Simulation summary

At the r2SCAN meta-GGA level, the (0001) surface of lithium nickel zinc phosphide Li₂₄NiZn₇P₄ in P3m1, trigonal (remark: on the first side of (0001), next to Li and Ni) shows a barrier to splitting adsorbed N2 in r2SCAN of 0.88 eV.

According to r2SCAN meta-GGA, the (112̄0) surface of Hf-Ru-Os-Al compound Hf₂Ru₅OsAl₄ in P3̄m1, trigonal (remark: on (11−20), next to Hf, Os and Ru) has a barrier to splitting adsorbed N2 in r2SCAN of 0.80 eV and a transition-state energy for splitting N2 in r2SCAN of -0.43 eV.

At the r2SCAN meta-GGA level, a (010)-oriented Ge₂La₃Si surface in Pnma, orthorhombic (remark: on (010), next to La and Si) shows a barrier to splitting adsorbed N2 in r2SCAN of 0.41 eV and an energy of N2's fragments side by side in r2SCAN of -2.63 eV.

According to r2SCAN meta-GGA, the (100) surface of Sc32RuBi15Sb16 in Pm-3m (remark: on the Sc8RuBi6Sb side of (100), next to Ru and Sc) has a barrier to splitting adsorbed N2 in r2SCAN of 0.80 eV and an energy of N2's fragments side by side in r2SCAN of -3.18 eV.

At the r2SCAN meta-GGA level, the (101̄1) surface of Sr-Ir-Ga compound Sr₂Ir₅Ga₂ in R3̄m, rhombohedral (remark: on (10−11), next to Ir and Sr) shows a barrier to splitting adsorbed N2 in r2SCAN of 1.59 eV, a transition-state energy for splitting N2 in r2SCAN of -0.60 eV and an energy of N2's fragments side by side in r2SCAN of -1.89 eV.

At the r2SCAN meta-GGA level, a (001)-oriented B₃Mn₆Mo₂Si₂ surface in Pmmn, orthorhombic (remark: on the Mn side of (001), next to Mn and Mo) shows a barrier to splitting adsorbed N2 in r2SCAN of 0.65 eV and an energy of N2's fragments side by side in r2SCAN of -2.71 eV.

According to r2SCAN meta-GGA, the (114) surface of V-Ni-Cu-Zn compound VNi₁₂CuZn₂ in P4/mmm, tetragonal (remark: on (114), next to Ni and V) has a barrier to splitting adsorbed N2 in r2SCAN of 0.84 eV, a barrier to splitting gaseous N2 in r2SCAN of 0.21 eV, an energy of N2's fragments side by side in r2SCAN of -0.57 eV and a transition-state energy for splitting N2 in r2SCAN of 0.21 eV.

At the r2SCAN meta-GGA level, the (110) surface of YIr3B in Cm (remark: on the YIr2 side of (110), next to Ir and Y) shows a barrier to splitting adsorbed N2 in r2SCAN of 1.22 eV, a transition-state energy for splitting N2 in r2SCAN of -0.18 eV and an energy of N2's fragments side by side in r2SCAN of -2.20 eV.

According to r2SCAN meta-GGA, the (112̄0) surface of Ti-Ru-Os-Al compound TiRu₂OsAl₂ in P3̄m1, trigonal (remark: on (11−20), next to Os and Ti) has a barrier to splitting adsorbed N2 in r2SCAN of 1.02 eV and a transition-state energy for splitting N2 in r2SCAN of -0.63 eV.

At the r2SCAN meta-GGA level, the (112̄0) surface of Hf-Ru-Ga compound Hf₂Ru₅Ga₂ in P3̄m1, trigonal (remark: on (11−20), next to Hf and Ru) shows a barrier to splitting adsorbed N2 in r2SCAN of 0.89 eV and an energy of N2's fragments side by side in r2SCAN of -2.32 eV.